Simulation summary

Cd5S2Se2Te in #119 / DD-PBE0+SOC / calculated band gap 1.16 eV